DFT results

Ca2In (Pnma) was studied in r2SCAN, from the Fermi surface, where its mean plasma frequency equals 1.88 eV.
cubic In4Bi3 (I-43d) was studied in r2SCAN+rVV10, from the Fermi surface, where its mean plasma frequency equals 4.48 eV.
tetragonal CaCu2Ga8 (I4/mmm) was studied in r2SCAN, from the Fermi surface, where its mean plasma frequency equals 5.68 eV.
Within r2SCAN+rVV10, from the Fermi surface, hexagonal Sm4Ni10As7 (P-6) is found to have a mean plasma frequency of 1.70 eV.
tetragonal KBa3Ti2Ta2O12 (P-4m2) was studied in r2SCAN, from the Fermi surface, where its mean plasma frequency equals 2.47 eV.
Within r2SCAN, from the Fermi surface, tetragonal CaB3C (P4/mbm) is found to have a mean plasma frequency of 3.97 eV.
rhombohedral PtTe (R-3m) was studied in r2SCAN+D4, from the Fermi surface, where its mean plasma frequency equals 4.69 eV.
HfCu (P4/nmm) was studied in r2SCAN+D4, from the Fermi surface, where its mean plasma frequency equals 4.84 eV.
Within r2SCAN, from the Fermi surface, orthorhombic RbPd5Sb3 (Cmcm) is found to have a mean plasma frequency of 2.88 eV.
Within r2SCAN+rVV10, from the Fermi surface, trigonal PdAu2Te6 (P-31m) is found to have a mean plasma frequency of 6.20 eV.
tetragonal Ti4Ir3 (I4/mmm) was studied in r2SCAN, from the Fermi surface, where its mean plasma frequency equals 3.26 eV.
Within r2SCAN+rVV10, from the Fermi surface, monoclinic Nb5O8F7 (C2/m) is found to have a mean plasma frequency of 2.80 eV.
cubic PdGe2 (Fm-3m) was studied in r2SCAN, from the Fermi surface, where its mean plasma frequency equals 6.90 eV.
Ho2Ir (Pnma) was studied in r2SCAN, from the Fermi surface, where its mean plasma frequency equals 2.81 eV.